DFT results

compound & space group & functional & energy of formation [eV/atom] \\
\hline
Al$_{2}$NP & Amm2, no. 38 & PBE+D3(BJ) & -0.47 \\
cesium indium niobium oxide CsInNb$_{2}$O$_{7}$ & P4/mmm, no. 123 & MACE-MPA-0 (machine-learned potential) & -2.24 \\
Ba2ZrTiO6 & Fm-3m & SevenNet-l3i5+D3(BJ) (machine-learned potential) & -3.25 \\
LiAsSe$_{2}$ & C2/m, no. 12 & DFT (PBEsol) & -0.55 \\